compound, symmetry, functional, result
monoclinic KNbSe4Sr, P2_1/m, r²SCAN+rVV10, hole effective mass along the b axis 0.44 m₀; hole effective mass along a direction 6° from [10−1] 2.0 m₀; hole effective mass along a direction 8° from [101] 6.7 m₀
monoclinic HfN4Na2Np, P2/m, r²SCAN, first-neighbor distance r(Np–N) 2.11 Å; first-neighbor distance r(Hf–N) 2.19 Å; first-neighbor distance r(Na–N) 2.54 Å
trigonal BaCr2InO8, P-3, r²SCAN+U, number of 5p electrons per barium atom in filled states 5.9; centroid of the occupied Ba 5p PDOS (E_F = 0) -12.75 eV; number of 5s electrons per indium atom in filled states 0.5; centroid of the occupied In 5s PDOS (E_F = 0) -7.71 eV; number of 5p electrons per indium atom in filled states 0.6; centroid of the occupied In 5p PDOS (E_F = 0) -6.16 eV
tetragonal Hg2NaO4Os, I-4m2, r²SCAN+rVV10, magnitude of the O quadrupole coupling constant 4.22 MHz; highest O NQR frequency 1.14 MHz